Calculated properties

U2Rh2In (P4/mbm), (100) surface, 11.3 Å film / PBEsol / net magnetic moment μ: 0.69 μB/atom
trigonal Cu₃Ni₆Ru₅Co (P31m) / HSE06 / net magnetic moment μ: 0.40 μB/atom
cubic Mn₂WSi (110) (Fm3̄m), 10.1 Å thick film / WC / net magnetic moment μ: 0.27 μB/atom
monoclinic Gd₂OS₂ (010) (P2₁/c), 10.4 Å thick film / r2SCAN / net magnetic moment μ: 2.80 μB/atom
tetragonal MoRb₂Cl₄Br₂ (I4/mmm) / PBEsol / net magnetic moment μ: 0.22 μB/atom
triclinic Ta₂Cu₃O₈ (P1̄) / HSE06 (remark: not the ground state) / net magnetic moment μ: 0.23 μB/atom
La2PdCuO6, (11-20) film, about 8 Å thick / PBEsol / net magnetic moment μ: 0.02 μB/atom
Co₄Fe₂CGe₂, (101) thin film, ~12 Å slab cut parallel to {111} of the cubic parent structure, with Ir occupying the outermost Co sites / r2SCAN / net magnetic moment μ: 0.85 μB/atom
trigonal PtCo₄Ir (101̄0) (P3̄m1), 6.8 Å thick film / PBEsol / net magnetic moment μ: 1.29 μB/atom
CoRh₂W, (100) thin film, ~8 Å slab cut parallel to the {0001} planes of the hexagonal parent structure / PBEsol / net magnetic moment μ: 0.23 μB/atom
CuNaK₂F₆ elpasolite / PBEsol+U (remark: not the ground state) / net magnetic moment μ: 0.20 μB/atom
cubic SnFeMnTa (110) (F4̄3m), 6.4 Å thick film / PBEsol / net magnetic moment μ: 0.52 μB/atom
cubic TiScBa₂O₆ (Fm3̄m) / LDA / net magnetic moment μ: 0.00 μB/atom
trigonal CoMg₂Li₉O₃ (P3̄m1) / PBEsol / net magnetic moment μ: 0.06 μB/atom
orthorhombic Ir₂FeInO₇ (Imma) / r2SCAN (remark: not the ground state; doubtful) / net magnetic moment μ: 0.27 μB/atom
orthorhombic Pb₃Cu₂MnSc₃ (Amm2) / N12 / net magnetic moment μ: 0.41 μB/atom
rhombohedral NiCo₃Ir (112̄0) (R3m), 6.4 Å thick film / r2SCAN / net magnetic moment μ: 1.43 μB/atom
Fe4Co3PtNi2 (P4mm), (110) surface, 6.0 Å film / r2SCAN / net magnetic moment μ: 1.96 μB/atom
ZrRuCo4 (F-43m) / mBEEF / net magnetic moment μ: 1.23 μB/atom
FeCoNi3 (Cm) / optB86b-vdW / net magnetic moment μ: 1.22 μB/atom
VTiO₄, (110) thin film, ~14 Å thick ({112} of the parent tetragonal lattice), outermost O replaced by S / PBEsol / net magnetic moment μ: 0.15 μB/atom
tetragonal AgTbTe₂ (P4̄2₁m) / HSEsol (remark: not the ground state) / net magnetic moment μ: 1.50 μB/atom
trigonal NiCo₂Fe₃ (112̄0) (P3m1), 6.1 Å thick film / r2SCAN (remark: not the ground state) / net magnetic moment μ: 2.21 μB/atom
tetragonal Ni₂Ba₃O₆ (101) (I4/mmm), 3.8 Å thick film / PBEsol / net magnetic moment μ: 0.22 μB/atom
tetragonal InPt₂Np₂ (100) (P4/mbm), 11.4 Å thick film / PBEsol / net magnetic moment μ: 1.52 μB/atom
trigonal PbCoRuO₆ (P312) / HSEsol / net magnetic moment μ: 0.12 μB/atom
cubic PbCo₁₁Si₄ (Pm3̄m) / r2SCAN / net magnetic moment μ: 0.97 μB/atom
UAg2Tl2Se4 (C2/m) / PBEsol+SOC / net magnetic moment μ: 0.18 μB/atom
orthorhombic Ga₅Co₆Ge (010) (Cmmm), 6.0 Å thick film / r2SCAN (remark: doubtful) / net magnetic moment μ: 0.33 μB/atom
Mg2NiO3 (P-3m1), (11-20) surface, 6.0 Å film / r²SCAN+rVV10 / net magnetic moment μ: 0.33 μB/atom
tetragonal Rh₂CeGe₂ (100) (I4/mmm), 8.2 Å thick film / EV93 / net magnetic moment μ: 0.15 μB/atom
tetragonal Ti₂Eu₂O₅ (P4/mmm) / HSE06 / net magnetic moment μ: 1.57 μB/atom